## CF on the (0001) surface of ruthenium precovered with 3.9 carbon atoms per nm², simulation cell of 1.02 nm² in the surface plane
RPBE//rev-vdW-DF2 results
remark: the same calculation in rev-vdW-DF2 missed its lab check on clean surfaces; the search may have missed a lower arrangement of the layer
formation energy taking CH4(g), HF(g) and H2(g) as reference states: 2.05 eV
shift in adsorption energy vs. the clean surface (positive if weaker): 0.48 eV

## O3 adsorbed on hydroxylated hexagonal La2O3(0001), with 10.0 OH per nm², coverage 0.83 per nm², intact
r2SCAN+rVV10 results
remark: one of several forms of this termination; the surface is metastable, as it has a lower form
Bader charge on the adsorbate (net, positive for electron loss): -0.88 e
vacuum level shift ΔE_vac due to adsorption: 0.64 eV
size of the Hirshfeld-partitioned spin moment on the adsorbed species: 0.96 μB

## wurtzite AlN with Sr on 12.5% of the cation sites and Si on 12.5% of the cation sites, stress-free, one quasi-random Al36Sr6Si6N48 cell, single domain
PBEsol results
remark: the same calculation in r2SCAN+rVV10 missed its lab check
piezoelectric tensor component d33: 5.4 pm/V
piezoelectric tensor component d31: -2.4 pm/V
piezoelectric tensor component d15: -4.7 pm/V
d33,f of a substrate-clamped film along the c axis: 3.86 pm/V

## Si dangling bond (backed by two Si and one O) with added H near the interface of La-doped HfO2/SiO2 on Si(001), at a depth of 0.5 Å in Si, measured from interface 1 between its upper (001) face and SiO2
HSE06 results
remark: one site in one model
net spin moment, q = 0: 0.00 μB

## beryllium–mercury neutral-atom pair in isolation, lowest state found, referenced to the free atoms
scalar-relativistic Hartree-Fock results
remark: not checked against measurements
interatomic potential energy U(r) at r = 1.6 Å: 5.324 eV
interatomic potential energy U(r) at r = 1.8 Å: 2.865 eV
interatomic potential energy U(r) at r = 2 Å: 1.465 eV
interatomic potential energy U(r) at r = 2.2 Å: 0.793 eV
interatomic potential energy U(r) at r = 2.4 Å: 0.485 eV
interatomic potential energy U(r) at r = 2.6 Å: 0.338 eV

## a-HfO2 with an OH site density of 6.7 sites/nm², full inhibitor layer of methanesulfonic acid (bound by MeSO3H + OH* → CH3SO3* + H2O), 1.19 nm² supercell, coverage of 4.2 molecules/nm²
r2SCAN+rVV10 results
remark: one patch of a glass that a learned potential made
mean d_O-Hf at the adsorbate-surface interface: 2.30 angstrom
mean d_S-Hf at the adsorbate-surface interface: 3.12 angstrom
average total Bader charge of the largest chemisorbed fragment of a molecule: -0.78 e
Δμz of the cell relative to the uninhibited surface, with z along the outward normal and positive meaning positive end outward: 0.16 e Å

## elementary step TaHI4* + * → TaI4* + H* on Al3Ta(110) with Al termination
r2SCAN+rVV10//rev-vdW-DF2 results
remark: this method puts whole depositions too far uphill
reaction energy at infinite separation of the adsorbed species: 0.21 eV

## gas-phase reaction Fe(acac)3 + HF → FeF(acac)2 + Hacac, acac: acetylacetonato
transition-state theory on PBE0-D3(BJ)//ωB97M-V results
remark: not checked against measurements; a ground state's spin is unsure; the barrier from the reactants' complex may be much higher
log10 k_eff (s⁻¹) per molecule at 100 Pa co-reactant pressure and 200 °C: -2.0
log10 k_eff (s⁻¹) per molecule at 100 Pa co-reactant pressure and 300 °C: -1.4
log10 k_eff (s⁻¹) per molecule at 100 Pa co-reactant pressure and 400 °C: -1.0

## cubic tantalum dihydride (Fm-3m), relaxed using the r2SCAN functional
r2SCAN + SOC results
average carrier speed at the Fermi level: 5.99 ×10⁵ m/s

## rhombohedral aluminum fluoride, N_F center
r²SCAN results
remark: the spin is unsure; this charge state isn't settled
local magnetic moment on the N atom in charge state +3, within its PAW sphere: 0.63 μB
local magnetic moment on the N atom in charge state +1, within its PAW sphere: 1.86 μB
local magnetic moment on the N atom in charge state 0, within its PAW sphere: 1.25 μB
local magnetic moment on the N atom in charge state -1, within its PAW sphere: 0.58 μB

## bare TiN(100), ordered monolayer of the phosphonic acid C6H7O3P (R-PO(OH)2 → RPO3* + H2, R = phenyl), 3.74 molecules per nm², 1 per cell
BEEF-vdW on rev-vdW-DF2 geometries results
remark: not checked against measurements
monolayer formation energy per molecule from the uncoated substrate and the vapor (negative values favorable): -2.58 eV
Φ_bare: 3.15 eV

## reaction I2* → 2 I* on Al-terminated γ-TiAl(110)
optB88-vdW//rev-vdW-DF2 results
remark: the same calculation in rev-vdW-DF2 missed its lab check; the saddle is mainly another motion than the bond's breaking
activation energy from the adsorbed reactant: 0.14 eV
saddle-point energy with respect to the gaseous reactant: -1.20 eV

## the aqueous cleavage of the Si-C bond of Si(OH)3-CH2SiH3 (a cluster model of SiC or SiCO) by acid hydrolysis with H3O⁺, 3 further explicit waters, etchant at 1 mol/L, dissociative path
ωB97M-V/SMD//B3LYP-D4 results
remark: this method missed its lab check; the change with temperature is unreliable; probably too high, as the hydronium must stay beside the bond
Gibbs free energy barrier at 80 °C (largest rise from the reactants or any preceding minimum): 175.8 kJ/mol
log₁₀(k_TST/s⁻¹) per bond (80 °C, [etchant] = 1 M): -13.1
Gibbs free energy barrier at 160 °C (largest rise from the reactants or any preceding minimum): 192.2 kJ/mol
log₁₀(k_TST/s⁻¹) per bond (160 °C, [etchant] = 1 M): -10.2

## Σ29 symmetric tilt GB with boundary plane (730) and rotation axis [001] in face-centred cubic Al
PBEsol results
remark: the same calculation in r2SCAN missed its lab check
specific grain boundary energy: 0.613 J m-2

## AuAl (P21/m), interstitial C, cell with β = 92°
RPBE + defect scattering theory results
remark: not checked against measurements; may depend on the cell's size
average residual resistivity per at.% over crystal directions, dilute limit: 23.9 μΩ cm per at.%

## the gas-phase dissociative ionization e⁻ + IrCp(C2H4)(CO) → IrCp(CO)⁺ + C2H4 + 2 e⁻
PBE0-D3(BJ)//ωB97X-D3(BJ) results
remark: not checked against measurements
Eth (thermochemical, 0 K): 9.65 eV

## clean Cu(111), ordered monolayer of the thiol C6H5F9S (R-SH → RS* + ½ H2, R = 1H,1H,2H,2H-perfluorohexyl), coverage 3.64 molecules nm⁻², 2 per surface cell
r2SCAN+rVV10 on rev-vdW-DF2 geometries results
remark: not checked against measurements
Φ_bare: 4.93 eV

## OH-terminated α-cristobalite SiO2(101) bearing 4.9 single Si–OH groups per square nanometer, F atom (bonded to Si; accepting an H bond from O; one of 2 alike) of intact adsorbed SiF2, θ = 0.61 nm⁻²
r2SCAN ΔSCF on r2SCAN+rVV10 geometries results
remark: not checked against measurements; at best metastable, as a reacted form is lower
F 1s XPS chemical shift referenced to the F atom bonded to Si in the free SiF2 molecule: -1.46 eV
initial-state contribution to the fluorine 1s chemical shift from fluorine bonded to silicon in SiF2 vapour: -0.42 eV
final-state relaxation contribution to the F 1s chemical shift from fluorine bonded to silicon in the free SiF2 molecule: -1.04 eV

## the gas-phase reaction NiBr2 + SiH4 → NiHBr + SiH3Br
ωB97M-V//PBE0-D3(BJ) results
remark: not checked against measurements; the saddle lies below the separated products; oxidative addition wasn't searched
one-step activation enthalpy at 298 K relative to the separated reactants: 61.5 kJ/mol
GTS − ΣG(separated reactants) at 298 K and 1 bar, one step: 94 kJ/mol
GTS − ΣG(separated reactants) at 500 K and 1 bar, one step: 117 kJ/mol
GTS − ΣG(separated reactants) at 700 K and 1 bar, one step: 139 kJ/mol

## cubic gallium phosphide (F-43m), APB on (110), after in-plane translation away from the ideal configuration, under 2% in-plane biaxial compression
r²SCAN results
excess volume per unit fault area, ΔV/A: 0.017 angstrom

## the reactant complex of the gas-phase ligand exchange TaF5 + Al(C2H5)3 → Ta(C2H5)F4 + Al(C2H5)2F, singlet
ωB97X-D3(BJ) results
interatomic distance R(Ta-F) for the bond cleaved during the reaction: 1.94 angstrom
Ta-F Mayer bond order (bond broken by the reaction): 0.77
interatomic distance R(Al-C) for the bond cleaved during the reaction: 2.00 angstrom
Al-C Mayer bond order (bond broken by the reaction): 0.96
d(Ta–C) for the bond formed by the reaction: 3.72 angstrom
MBO(Ta–C) for the bond formed during the reaction: 0.00

## silicon–calcium neutral-atom pair in isolation, lowest state found, referenced to the free atoms
scalar-relativistic MP2 results
remark: not checked against measurements
interatomic potential energy U(r) at r = 1 Å: 80.91 eV
interatomic potential energy U(r) at r = 1.1 Å: 52.41 eV
interatomic potential energy U(r) at r = 1.2 Å: 34.20 eV
interatomic potential energy U(r) at r = 1.3 Å: 22.67 eV
interatomic potential energy U(r) at r = 1.4 Å: 15.34 eV
interatomic potential energy U(r) at r = 1.5 Å: 10.61 eV

## bare Si(100) in the p(2×2) buckled-dimer reconstruction, N atom (bonded to 3 H, and to Si of the surface) of intact adsorbed NH3, θ = 0.85 nm⁻²
PBEsol ΔSCF on r2SCAN+rVV10 geometries results
remark: not checked against measurements
nitrogen 1s core-electron binding energy shift (ΔCEBE) from N bonded to 3 H in gaseous NH3: 1.17 eV

## the gas-phase reaction TiHF3 → TiF2 + HF
ωB97M(2)//PBE0-D3(BJ) results
remark: not checked against measurements
reaction enthalpy at 298 K: 288.9 kJ/mol